DFT (LDA) predicts that Pt5PdCu6 (P2/m) (remark: doubtful: it includes the strain energy of another functional's geometry) has an E_f of -0.07 eV atom⁻¹.
r2SCAN+rVV10 predicts that the (100) surface of Co3Ni2O8 (C2/m) (4.4 Å film) has a magnetic moment of 0.54 μB/atom.
DFT-r2SCAN gives a neutral Al antisite on the Fe site in NbMnFeAl (F-43m) (32-atom cell, from the pure elements) (remark: doubtful) a ΔE_f of 0.07 eV.
GAM gives a Pb-on-Mg substitution in MgCu5 (F-43m) (1 in 4) a D(E) averaged from about 0.4 eV below to about 0.4 eV above E_F of 0.331 states/eV per atom.
MVS gives the (101) surface of Hf4SiP (P4/mcc) (4.0 Å film) a D(E) averaged from about 0.2 eV below to about 0.2 eV above E_F of 0.568 states/eV per atom.
DFT-HSE06 predicts that the (010) facet of NaSnF2Br (P21/m) (8.1 Å film) has an E_vac − E_VBM of 6.18 eV.
r2SCAN+SOC predicts that the (10-10) facet of Zr6PdTe2 (P-62m) (13.3 Å film) has an electron work function of 3.68 eV.
vdW-DF3-opt2 gives the (10-10) facet of Ni3Cu5In4 (P-3m1) (3.7 Å film) (remark: doubtful: it includes the strain energy of another functional's geometry) a surface energy of 1.20 J/m2.
DFT-r2SCAN gives the (100) facet of Mg5Sc3 (I4/mmm) (7.5 Å film) a D(E) averaged from about 0.2 eV below to about 0.2 eV above E_F of 1.102 states/eV per atom.
PET-OMat-S (machine-learned potential) gives FeRu2B3 (R32) an E_f of -0.24 eV atom⁻¹.
DFT-r2SCAN predicts that the (10-10) surface of LuPtSn (P-62m) (6.4 Å film) has an average nearest-neighbour interatomic distance of 2.764 Å, a geometric slab thickness excluding atomic radii of 4.838 Å and a shortest interatomic distance of 2.676 Å.
PBEsol+SOC predicts that the (001) surface of TaTi2O6 (P42/mnm) (8.9 Å film) has a magnetic moment of 0.11 μB/atom.
DFT-r2SCAN gives the (10-10) surface of In3Se (R-3m) (6.8 Å film) an average nearest-neighbour interatomic distance of 2.908 Å, a geometric slab thickness excluding atomic radii of 6.740 Å and a shortest interatomic distance of 2.788 Å.
DFT-r2SCAN predicts that Sn substituting for Sb in Sc2Ti2BiSb (I4mm) (1 in 5) has a lattice parameter along the a axis of 4.083 Å, a length of lattice vector c of 15.54 Å, an avg. dopant–NN distance (9 neighbors) of 2.918 Å and a change in cell volume per atom of 0.322 %.
rMS-RPBEl gives the (010) facet of MgCd2Te3 (Cc) (20.6 Å film) a calculated lowest direct bandgap of 1.787 eV.
vdW-DF3-opt1 gives a neutral In-on-Zn antisite in La2ZnIn (P4/mmm) (32-atom cell) a D(E) averaged from about 0.4 eV below to about 0.4 eV above E_F of 0.902 states/eV per atom.